Simulation summary

Crystal & Space group & System & Theory & Remark & Result \\
\hline
C15 V$_2$Ta & - & neutral Vac$_{\mathrm{Ta}}$ center, 24 atoms per supercell & PBE & doubtful: the average over energy may be far from the value at the Fermi level itself, and can even change the other way & density of states within about 0.4 eV of the Fermi level 1.256 states/eV per atom \\
A15 GaNb$_3$ & Pm$\bar{3}$n, cubic & - & r2SCAN & - & density of states within about 0.4 eV of the Fermi level 1.188 states/eV per atom \\
rocksalt HfN & Fm$\bar{3}$m, cubic & Se$_{\mathrm{N}}$ center, 1/16 substitution & PBEsol & - & density of states within about 0.4 eV of the Fermi level 0.293 states/eV per atom \\
W2CuAl5 & Cmmm & Cr substituting for W (next to 12 Al), under +1.6% of biaxial strain in the (110) plane, 25% Cr & PBE & - & density of states within about 0.4 eV of the Fermi level 0.277 states/eV per atom; spin polarisation near the Fermi level 14.45 %; net spin moment of the cell 0.182 μB; largest spin moment on one atom 0.305 μB \\
Mo$_2$WTaSi$_8$ & Pmmm, orthorhombic & neutral V$_{\mathrm{Si}}$ center (next to 4 Mo, 5 Si and 1 Ta), 24 atoms per supercell & PBEsol & - & density of states within about 0.4 eV of the Fermi level 0.347 states/eV per atom \\
Li$_2$Si & R$\bar{3}$m, rhombohedral & - & r2SCAN & - & density of states within about 0.4 eV of the Fermi level 0.182 states/eV per atom \\
fcc Rh & - & Ag$_{\mathrm{Rh}}$ center, 1/27 substitution & PBE & - & density of states within about 0.4 eV of the Fermi level 1.412 states/eV per atom \\
Al$_3$CoRhRu & Amm2, orthorhombic & neutral V$_{\mathrm{Rh}}$ center, 24 atoms per supercell & PBE & - & density of states within about 0.4 eV of the Fermi level 0.412 states/eV per atom \\
Al$_8$Cu$_2$RhTi & P422, tetragonal & - & r2SCAN & - & density of states within about 0.4 eV of the Fermi level 0.453 states/eV per atom \\
HfTi7Si8 & Pm & - & r2SCAN & - & density of states within about 0.4 eV of the Fermi level 0.362 states/eV per atom \\
PtBaP & P2$_1$3, cubic & Te$_{\mathrm{P}}$ center, doped with 12.5% tellurium & PBEsol & - & density of states within about 0.4 eV of the Fermi level 0.404 states/eV per atom \\
PtSeTe & P3m1, trigonal & Sb$_{\mathrm{Pt}}$ center, 1/9 substitution & r2SCAN & - & density of states within about 0.4 eV of the Fermi level 0.268 states/eV per atom \\
WHfN & P31m, trigonal & C$_{\mathrm{N}}$ center (site 1 of 2), doped with 16.7% carbon & WC & - & density of states within about 0.4 eV of the Fermi level 0.298 states/eV per atom \\
BiYNa & I4/mmm, tetragonal & - & r2SCAN & - & density of states within about 0.4 eV of the Fermi level 0.437 states/eV per atom \\
orthorhombic RuB$_2$ & - & neutral H$_{\mathrm{i}}$ center, 24 atoms per supercell & PBEsol & - & density of states within about 0.4 eV of the Fermi level 0.294 states/eV per atom \\
TiRh3 & Pm-3m & - & PBEsol & - & density of states within about 0.4 eV of the Fermi level 0.840 states/eV per atom \\
CrC & Fm$\bar{3}$m, cubic & Nb$_{\mathrm{Cr}}$ center, 1/16 substitution & PBEsol & - & density of states within about 0.4 eV of the Fermi level 0.844 states/eV per atom; spin polarisation near the Fermi level 41.80 %; net spin moment of the cell 19.66 μB; largest spin moment on one atom 1.427 μB \\
Hf4AuZn & C2/m & - & WC & - & density of states within about 0.4 eV of the Fermi level 0.599 states/eV per atom \\
Al$_6$WTi & C2/m, monoclinic & neutral W$_{\mathrm{Al}}$ center (next to 8 Al, 1 Ti and 3 W), 24 atoms per supercell & AM05 & - & density of states within about 0.4 eV of the Fermi level 0.489 states/eV per atom \\
Ni$_2$YB$_2$C & I4/mmm, tetragonal & La$_{\mathrm{Y}}$ center, 1/5 substitution & PBE & - & density of states within about 0.4 eV of the Fermi level 0.386 states/eV per atom \\
TlPd$_5$As & P4/mmm, tetragonal & neutral Tl$_{\mathrm{Pd}}$ center (12-fold site), 28 atoms per supercell & revTPSS & - & density of states within about 0.4 eV of the Fermi level 0.301 states/eV per atom \\
Co3NiSi8 & I4/mmm & neutral Ni interstitial, 24-atom cell & LDA & - & density of states within about 0.4 eV of the Fermi level 0.223 states/eV per atom \\
HfTi2N3 & P-3m1 & F substituting for N (next to 6 Ti), 1 in 12 & PBEsol & - & density of states within about 0.4 eV of the Fermi level 0.409 states/eV per atom \\
Nb$_3$BaO$_6$ & R3m, rhombohedral & - & PBE & - & density of states within about 0.4 eV of the Fermi level 0.398 states/eV per atom \\
NbTiCN & R3m, rhombohedral & Cl$_{\mathrm{C}}$ center, doped with 25% chlorine & PBEsol & - & density of states within about 0.4 eV of the Fermi level 0.420 states/eV per atom \\
ZnSnSeTe & R3m, rhombohedral & Bi$_{\mathrm{Sn}}$ center, 1/7 substitution & PBE & - & density of states within about 0.4 eV of the Fermi level 0.258 states/eV per atom \\
Ge5Si2C & P3m1 & In substituting for Ge (site 4 of 5), 5% In & GFN1-xTB (tight binding) & - & density of states within about 0.4 eV of the Fermi level 0.178 states/eV per atom \\
Ba$_3$N & P6$_3$/mcm, hexagonal & Ca$_{\mathrm{Ba}}$ center, doped with 16.7% calcium & rSCAN & doubtful & density of states within about 0.4 eV of the Fermi level 0.772 states/eV per atom \\
Ga$_6$N$_2$As$_3$Sb & Cm, monoclinic & - & LDA & - & density of states within about 0.4 eV of the Fermi level 0.130 states/eV per atom \\
Mo & Im-3m & - & r2SCAN & - & density of states within about 0.4 eV of the Fermi level 0.610 states/eV per atom \\
MnCuSb & I$\bar{4}$m2, tetragonal & Cd$_{\mathrm{Sb}}$ center, 1/8 substitution & r2SCAN & - & density of states within about 0.4 eV of the Fermi level 0.259 states/eV per atom; spin polarisation near the Fermi level -6.68 %; net spin moment of the cell 0.104 μB; largest spin moment on one atom 4.087 μB \\
RuMgO$_3$ & R3c, rhombohedral & - & PBE & - & density of states within about 0.4 eV of the Fermi level 0.466 states/eV per atom; spin polarisation near the Fermi level -42.49 %; largest spin moment on one atom 1.109 μB \\